Simulation summary

formula	case	functional	remark	result
non-crystalline In–Ga–Zn oxide with [In]:[Ga]:[Zn] = 2:1:3	O atom (bonded to 1 In, 1 Ga and 2 Zn; 3.38 Å from the defect) at an O vacancy (charge +2; the missing O was bonded to 1 Ga and 3 Zn; nearest metals Zn at 2.2 Å, Ga at 2.2 Å, Zn at 2.2 Å, Zn at 2.6 Å and Ga at 3.2 Å)	r2SCAN	such values missed their lab check; a learned potential made the glass; includes a lasting rearrangement of the glass; the sign means little, as η is near 1	quadrupole coupling C_Q of ¹⁷O 2.84 MHz; field-gradient asymmetry η 0.96
amorphous Ga-Zn mixed oxide with a molar Ga-to-Zn ratio of 1:2	O atom (bonded to 3 Zn; 3.40 Å from the defect) at an O vacancy holding one H (charge +1; as H on metal; the missing O was bonded to 1 Ga and 3 Zn; nearest metals Ga at 1.9 Å, Zn at 2.0 Å, Zn at 2.5 Å, Zn at 2.6 Å and Zn at 3.5 Å)	HSE06 on r2SCAN geometries	such values missed their lab check; a learned potential made the glass	quadrupole coupling C_Q of ¹⁷O 3.00 MHz
InGaZnO$_{4}$ in the amorphous state	O atom (bonded to 2 In and 1 Zn; 2.79 Å from the defect) at an O vacancy holding one H (charge -1; as H on metal; the missing O was bonded to 3 In; nearest metals In at 1.7 Å, In at 1.8 Å, In at 2.2 Å, Zn at 3.1 Å and In at 3.2 Å)	r2SCAN	such values missed their lab check; a learned potential made the glass; it may ionize in a larger cell; metals trap two of the electrons, and in HSE06 such forms are almost never as stable as charge +1	quadrupole coupling C_Q of ¹⁷O 4.11 MHz; field-gradient asymmetry η 0.78
amorphous In-Zn mixed oxide with a molar In-to-Zn ratio of 5:1	O atom (bonded to 4 In; 2.39 Å from the defect) at an O vacancy with one H 2.3 Å away (charge -1; as H on metal; the missing O was bonded to 1 In and 2 Zn; the metals nearest to the vacant site are Zn at 1.5 Å, Zn at 1.6 Å, In at 1.8 Å, In at 3.0 Å and In at 3.7 Å)	HSE06 on r2SCAN geometries	such values missed their lab check; a learned potential made the glass; it may ionize in a larger cell; metals trap two of the electrons, and in HSE06 such forms are almost never as stable as charge +1	quadrupole coupling C_Q of ¹⁷O 3.04 MHz
amorphous In-Ga mixed oxide with a molar In-to-Ga ratio of 2:1	O atom (bonded to 4 In; to 3 In without the defect; 2.53 Å from the defect) at an O vacancy (charge +2; the missing O was bonded to 2 In and 1 Ga; nearest metals Ga at 1.9 Å, In at 2.5 Å, In at 2.8 Å, In at 3.2 Å and In at 3.6 Å)	HSE06 on r2SCAN geometries	such values missed their lab check; a learned potential made the glass; includes a lasting rearrangement of the glass; the sign means little, as η is near 1	quadrupole coupling C_Q of ¹⁷O -2.75 MHz
non-crystalline In–Ga–Zn oxide with [In]:[Ga]:[Zn] = 4:2:3	O atom (neighbours In at 2.00 Å (which has 5 O), In at 2.04 Å (5 O), In at 2.10 Å (5 O); 2.44 Å from the defect) at an O vacancy holding two H (charge 0; as two H on metals; the missing O was bonded to 1 In, 1 Ga and 2 Zn; nearest metals Ga at 1.6 Å, Zn at 1.9 Å, In at 2.5 Å, Zn at 2.7 Å and Zn at 3.4 Å)	HSE06 on r2SCAN geometries	such values missed their lab check; a learned potential made the glass	quadrupole coupling C_Q of ¹⁷O 5.90 MHz; field-gradient asymmetry η 0.48
amorphous In-Ga mixed oxide with a molar In-to-Ga ratio of 3:1	O atom (bonded to 2 In and 1 Ga at 1.81 to 2.16 Å), defect-free, quenched sample 7	LAK on r2SCAN geometries	such values missed their lab check; a learned potential made the glass	quadrupole coupling C_Q of ¹⁷O 5.24 MHz
non-crystalline In–Ga–Zn oxide with [In]:[Ga]:[Zn] = 1:2:1	O atom (bonded to 2 In, 1 Ga and 1 Zn; 2.64 Å from the defect) at an O vacancy (charge +2; the missing O was bonded to 2 In and 1 Ga; nearest metals Ga at 2.4 Å, In at 2.4 Å, In at 2.4 Å, Zn at 3.0 Å and In at 3.6 Å)	LAK on r2SCAN geometries	such values missed their lab check; a learned potential made the glass	quadrupole coupling C_Q of ¹⁷O -3.95 MHz
non-crystalline In–Ga–Zn oxide with [In]:[Ga]:[Zn] = 1:3:6	O atom (bonded to 1 In, 1 Ga and 2 Zn; to 1 In, 2 Ga and 1 Zn without the defect; 1.65 Å from the defect) at an O vacancy (charge +2; the missing O was bonded to 1 Ga and 3 Zn; nearest metals Zn at 2.0 Å, Zn at 2.0 Å, Ga at 2.2 Å, Zn at 2.8 Å and Ga at 3.0 Å)	LAK on r2SCAN geometries	such values missed their lab check; a learned potential made the glass; includes a lasting rearrangement of the glass	quadrupole coupling C_Q of ¹⁷O 3.77 MHz
amorphous In-Ga mixed oxide with a molar In-to-Ga ratio of 1:1	O atom (bonded to 2 Ga; 3.19 Å from the defect) at interstitial H (charge -1; as a hydroxyl; nearest metals Ga at 2.6 Å, In at 2.6 Å, In at 2.6 Å, Ga at 3.1 Å and In at 3.2 Å)	HSE06 on r2SCAN geometries	such values missed their lab check; a learned potential made the glass; it may ionize in a larger cell; metals trap two of the electrons, and in HSE06 such forms are almost never as stable as charge +1; includes a lasting rearrangement of the glass	quadrupole coupling C_Q of ¹⁷O -4.97 MHz
amorphous In-Zn mixed oxide with a molar In-to-Zn ratio of 2:1	O atom (bonded to 3 In at 2.05 to 2.16 Å), defect-free, quenched sample 8	r2SCAN with semicore states	such values missed their lab check; a learned potential made the glass	quadrupole coupling C_Q of ¹⁷O 6.02 MHz
amorphous In-Ga-Zn oxide (In:Ga:Zn = 2:1:2)	O atom (bonded to 1 In and 2 Zn; 2.69 Å from the defect) at interstitial H (charge -1; as H on metal; nearest metals In at 1.8 Å, In at 2.0 Å, Zn at 2.4 Å, Zn at 2.7 Å and In at 3.2 Å)	LAK on r2SCAN geometries	such values missed their lab check; a learned potential made the glass; usually not the lowest form at this charge	quadrupole coupling C_Q of ¹⁷O -3.11 MHz
amorphous In2O3	O atom (bonded to 3 In; 2.69 Å from the defect) at an O vacancy with one H 2.5 Å away (charge -1; as H on metal; the missing O was bonded to 3 In; the metals nearest to the vacant site are In at 1.7 Å, In at 2.0 Å, In at 2.5 Å, In at 3.3 Å and In at 4.0 Å)	HSE06 on r2SCAN geometries	such values missed their lab check; a learned potential made the glass; it may ionize in a larger cell; metals trap two of the electrons, and in HSE06 such forms are almost never as stable as charge +1	quadrupole coupling C_Q of ¹⁷O 4.02 MHz
amorphous Ga-Zn mixed oxide with a molar Ga-to-Zn ratio of 2:1	O atom (bonded to 2 Ga and 1 Zn; 3.52 Å from the defect) at interstitial H (charge -1; as a hydroxyl; nearest metals Zn at 2.3 Å, Ga at 2.5 Å, Ga at 3.1 Å, Zn at 3.4 Å and Ga at 3.4 Å)	r2SCAN	such values missed their lab check; a learned potential made the glass; metals trap two of the electrons	quadrupole coupling C_Q of ¹⁷O 5.43 MHz; field-gradient asymmetry η 0.19
amorphous In-Zn mixed oxide with a molar In-to-Zn ratio of 1:5	O atom (bonded to 1 In and 2 Zn; to 1 In and 3 Zn without the defect; 3.32 Å from the defect) at interstitial H (charge -1; as a hydroxyl; nearest metals Zn at 2.0 Å, Zn at 2.3 Å, Zn at 2.5 Å, Zn at 2.5 Å and Zn at 2.8 Å)	LAK on r2SCAN geometries	such values missed their lab check; a learned potential made the glass; it may ionize in a larger cell; metals trap two of the electrons, and in HSE06 such forms are almost never as stable as charge +1	quadrupole coupling C_Q of ¹⁷O 3.67 MHz
non-crystalline In–Ga–Zn oxide with [In]:[Ga]:[Zn] = 1:4:1	O atom (neighbours Ga at 1.82 Å (which has 4 O), In at 2.11 Å (5 O), In at 2.35 Å (5 O); 2.78 Å from the defect) at interstitial H (charge -1; as H on metal; nearest metals Ga at 1.6 Å, Ga at 2.1 Å, In at 3.1 Å, Ga at 3.3 Å and Ga at 3.4 Å)	HSE06 on r2SCAN geometries	such values missed their lab check; a learned potential made the glass; usually not the lowest form at this charge; includes a lasting rearrangement of the glass	quadrupole coupling C_Q of ¹⁷O 5.44 MHz; field-gradient asymmetry η 0.53
non-crystalline In–Ga–Zn oxide with [In]:[Ga]:[Zn] = 2:3:1	O atom (bonded to 1 In and 3 Ga; 3.67 Å from the defect) at an O vacancy (charge +2; the missing O was bonded to 2 In, 1 Ga and 1 Zn; nearest metals In at 2.1 Å, Ga at 2.2 Å, In at 2.3 Å, Zn at 2.6 Å and In at 3.2 Å)	LAK on r2SCAN geometries	such values missed their lab check; a learned potential made the glass	quadrupole coupling C_Q of ¹⁷O 1.84 MHz
amorphous Ga-Zn mixed oxide with a molar Ga-to-Zn ratio of 1:5	O atom (bonded to 4 Zn; 3.81 Å from the defect) at an O vacancy with one H 2.3 Å away (charge -1; as H on metal; the missing O was bonded to 1 Ga and 3 Zn; the metals nearest to the vacant site are Zn at 1.3 Å, Ga at 1.5 Å, Zn at 2.0 Å, Zn at 2.4 Å and Zn at 3.5 Å)	LAK on r2SCAN geometries	such values missed their lab check; a learned potential made the glass; metals trap two of the electrons, and in HSE06 such forms are almost never as stable as charge +1	quadrupole coupling C_Q of ¹⁷O -2.12 MHz
amorphous In-Ga mixed oxide with a molar In-to-Ga ratio of 1:5	O atom (bonded to 3 Ga; 3.22 Å from the defect) at an O vacancy (charge +2; the missing O was bonded to 3 Ga; nearest metals Ga at 1.6 Å, Ga at 2.4 Å, Ga at 3.1 Å, In at 3.3 Å and Ga at 3.6 Å)	r2SCAN	such values missed their lab check; a learned potential made the glass; includes a lasting rearrangement of the glass	quadrupole coupling C_Q of ¹⁷O 5.07 MHz; field-gradient asymmetry η 0.80
amorphous In-Zn mixed oxide with a molar In-to-Zn ratio of 1:1	O atom (bonded to 1 In and 3 Zn; 2.94 Å from the defect) at interstitial H (charge -1; as H on metal; nearest metals Zn at 1.7 Å, In at 1.9 Å, Zn at 2.9 Å, Zn at 3.3 Å and Zn at 3.4 Å)	LAK on r2SCAN geometries	such values missed their lab check; a learned potential made the glass; usually not the lowest form at this charge; includes a lasting rearrangement of the glass	quadrupole coupling C_Q of ¹⁷O -2.14 MHz
amorphous In-Zn mixed oxide with a molar In-to-Zn ratio of 1:2	O atom (bonded to 3 In; 3.68 Å from the defect) at interstitial H (charge +1; as a hydroxyl; nearest metals Zn at 2.5 Å, Zn at 2.5 Å, Zn at 2.7 Å, Zn at 2.7 Å and In at 2.8 Å)	HSE06 on r2SCAN geometries	such values missed their lab check; a learned potential made the glass; the sign means little, as η is near 1	quadrupole coupling C_Q of ¹⁷O -5.79 MHz
non-crystalline In–Ga–Zn oxide with [In]:[Ga]:[Zn] = 1:1:2	O atom (bonded to 1 In, 1 Ga and 1 Zn; 3.62 Å from the defect) at two interstitial H from a split H2 (charge 0; as one H on metal and a hydroxyl; the metals nearest to either H are Zn at 1.6 Å, Zn at 2.5 Å, In at 2.6 Å, In at 2.6 Å and In at 2.8 Å)	HSE06 on r2SCAN geometries	such values missed their lab check; a learned potential made the glass	quadrupole coupling C_Q of ¹⁷O 5.87 MHz
Ga$_{2}$O$_{3}$ in the amorphous state	O atom (bonded to 4 Ga; 3.52 Å from the defect) at an O vacancy holding one H (charge -1; as H on metal; the missing O was bonded to 3 Ga; nearest metals Ga at 1.7 Å, Ga at 1.7 Å, Ga at 2.0 Å, Ga at 3.3 Å and Ga at 3.3 Å)	LAK on r2SCAN geometries	such values missed their lab check; a learned potential made the glass; metals trap two of the electrons	quadrupole coupling C_Q of ¹⁷O 1.90 MHz
amorphous In-Ga mixed oxide with a molar In-to-Ga ratio of 1:2	O atom (bonded to 1 In and 2 Ga at 1.83 to 2.12 Å) (the higher in coupling of 2 such), defect-free, quenched sample 3	LAK on r2SCAN geometries	such values missed their lab check; a learned potential made the glass	quadrupole coupling C_Q of ¹⁷O 4.54 MHz
amorphous In-Ga-Zn oxide (In:Ga:Zn = 5:1:6)	O atom (bonded to 2 In and 2 Zn; 3.08 Å from the defect) at an O vacancy holding one H (charge +1; as H on metal; the missing O was bonded to 2 In and 2 Zn; nearest metals In at 1.8 Å, In at 2.1 Å, Zn at 2.4 Å, Zn at 2.7 Å and Zn at 2.9 Å)	HSE06 on r2SCAN geometries	such values missed their lab check; a learned potential made the glass; includes a lasting rearrangement of the glass	quadrupole coupling C_Q of ¹⁷O -2.49 MHz
amorphous Ga-Zn mixed oxide with a molar Ga-to-Zn ratio of 1:1	O atom (bonded to 2 Ga and 1 Zn; 2.70 Å from the defect) at an O vacancy (charge 0; the missing O was bonded to 2 Ga and 1 Zn; nearest metals Ga at 1.2 Å, Ga at 1.6 Å, Zn at 2.1 Å, Zn at 2.8 Å and Ga at 3.2 Å)	HSE06 on r2SCAN geometries	such values missed their lab check; a learned potential made the glass; the sign means little, as η is near 1	quadrupole coupling C_Q of ¹⁷O -4.43 MHz
amorphous In-Ga-Zn oxide (In:Ga:Zn = 3:2:1)	O atom (bonded to 1 In and 2 Ga; 3.09 Å from the defect) at an O vacancy holding one H (charge +1; as H on metal; the missing O was bonded to 2 In, 1 Ga and 1 Zn; nearest metals Ga at 1.9 Å, Zn at 2.1 Å, In at 2.3 Å, In at 2.7 Å and In at 3.2 Å)	LAK on r2SCAN geometries	such values missed their lab check; a learned potential made the glass	quadrupole coupling C_Q of ¹⁷O 5.52 MHz
non-crystalline In–Ga–Zn oxide with [In]:[Ga]:[Zn] = 3:1:1	O atom (bonded to 2 In and 1 Ga at 1.83 to 2.14 Å), defect-free, quenched sample 6	LAK on r2SCAN geometries	such values missed their lab check; a learned potential made the glass	quadrupole coupling C_Q of ¹⁷O 3.70 MHz
non-crystalline In–Ga–Zn oxide with [In]:[Ga]:[Zn] = 1:1:4	O atom (bonded to 1 Ga and 2 Zn; 3.57 Å from the defect) at an O vacancy (charge +2; the missing O was bonded to 4 Zn; nearest metals Zn at 1.9 Å, Zn at 2.0 Å, Zn at 2.2 Å, Zn at 2.5 Å and Zn at 3.4 Å)	LAK on r2SCAN geometries	such values missed their lab check; a learned potential made the glass; includes a lasting rearrangement of the glass	quadrupole coupling C_Q of ¹⁷O -2.94 MHz
amorphous In-Ga-Zn oxide (In:Ga:Zn = 4:1:1)	O atom (bonded to 4 In; to 3 In without the defect; 2.44 Å from the defect) at an O vacancy with one H 2.5 Å away (charge -1; as H on metal; the missing O was bonded to 4 In; the metals nearest to the vacant site are In at 1.9 Å, In at 2.0 Å, In at 2.0 Å, In at 2.4 Å and In at 3.7 Å)	r2SCAN	such values missed their lab check; a learned potential made the glass; the structure isn't a minimum in HSE06; it may ionize in a larger cell; metals trap two of the electrons, and in HSE06 such forms are almost never as stable as charge +1; includes a lasting rearrangement of the glass	quadrupole coupling C_Q of ¹⁷O 2.97 MHz; field-gradient asymmetry η 0.52